Calculated properties

HSE06 run on wurtzite GaN [P6₃mc, hexagonal], Be hopping between interstitial positions, path: the lowest for long-range travel within one plane, charge +2 (remark: not checked against measurements) finished: migration energy barrier = 0.82 eV
PBEsol run on c-In₂O₃, Zn hopping between interstitial positions, path: the lowest for long-range travel, charge +2 (remark: not checked against measurements) finished: migration energy barrier = 0.38 eV, ΔV_m (> 0 if the migration barrier rises under compression) = 5.6 Å³, minimum ∂E_m/∂ε_biax over orientations, (001) plane, tensile strain positive = -92 meV/%, maximum ∂E_m/∂ε_biax over orientations, (001) plane, tensile strain positive = -20 meV/%, (∂E_m/∂ε)_min over orientations, uniaxial stress along [110], tension positive = -71 meV/%, upper limit over orientations of the slope of hopping barrier versus tensile strain, uniaxial loading along [110] = 45 meV/%
PBEsol on r2SCAN geometries run on MoSi₂ [I4/mmm, tetragonal], Ti hopping between interstitial positions (remark: not checked against measurements) finished: barrier to migration parallel to the (001) plane = 1.10 eV, barrier to long-range 3D migration = 2.86 eV
optB86b-vdW on r2SCAN geometries run on WSi2 [I4/mmm], Li migration by the interstitial mechanism (remark: not checked against measurements) finished: barrier to migration parallel to the (001) plane = 2.16 eV, upper bound on the 3D migration barrier = 3.02 eV
HSE06 run on zinc-blende BAs, Mg hopping between interstitial positions, path: the lowest for long-range travel, charge +2 (remark: not checked against measurements) finished: migration energy barrier = 2.17 eV, ΔV_m (> 0 if the migration barrier rises under compression) = 3.9 Å³, biaxial strain sensitivity of the activation energy for migration, (001) plane, tension positive = -54 meV/%, (∂E_m/∂ε)_min over orientations, uniaxial stress along [110], tension positive = -74 meV/%, upper limit over orientations of the slope of hopping barrier versus tensile strain, uniaxial loading along [110] = 22 meV/%
PBEsol run on Si monovacancy on the Si termination of CsCl-type OsSi(111), bulk-truncated surface, most stable termination (remark: the same calculation in r2SCAN missed its lab check on pure metals' adatoms; this ideal face wouldn't be stable in equilibrium) finished: migration energy barrier = 0.53 eV, Q (E_f + E_m) for the stoichiometric crystal at 300 °C = 2.41 eV
r2SCAN run on Si-I, Ti hopping between interstitial positions, path: the lowest for long-range travel, charge +1 finished: migration energy barrier = 1.94 eV
PBEsol run on alpha-Ti [P63/mmc], Ru migration by the vacancy mechanism, path: the lowest for long-range travel, on Ti's site, paired with a vacancy of Ti finished: migration energy barrier = 0.69 eV
RPBE run on Al vacancy on Al-terminated L12 Al3Sc(110), bulk-truncated surface, most stable termination (remark: the same calculation in r2SCAN missed its lab check on pure metals' adatoms) finished: energy barrier to migration parallel to [001] = 0.73 eV, activation energy for diffusion along [001] (formation + migration), stoichiometric crystal at 300 °C = 1.04 eV, E_m⊥, migration barrier perpendicular to the [001] direction = 1.08 eV, sum of formation and migration energies for diffusion across [001], stoichiometric composition at 300 °C = 1.39 eV
RPBE on r2SCAN geometries run on MoN [Pnma, orthorhombic], Ag hopping between interstitial positions, a > c > b (remark: not checked against measurements; the perfect host can distort, which makes this less sure) finished: migration barrier E_m (∥ [010]) = 2.66 eV, barrier to migration parallel to the (001) plane = 3.20 eV, barrier to long-range 3D migration = 2.97 eV, formation energy of the highest transition state for Ag migration, referenced to bulk Ag = 11.83 eV, true interstitial energy above the ground-state configuration on a host lattice site = 2.01 eV, migration barrier for purely interstitial diffusion, without occupying a host lattice site = 1.19 eV
r2SCAN run on RuAl [Pm3̄m, cubic], vacancy-mediated migration of Co, substitutional on the Al site, paired with V_Al (remark: not checked against measurements; an upper bound; activation energies built on it missed their lab check) finished: barrier to long-range 3D migration = 3.66 eV, energy of the highest solute–vacancy exchange transition state above the lowest-energy solute–vacancy pair = 1.55 eV
r2SCAN run on α-W, He hopping between interstitial positions, path: the lowest for long-range travel finished: migration energy barrier = 0.08 eV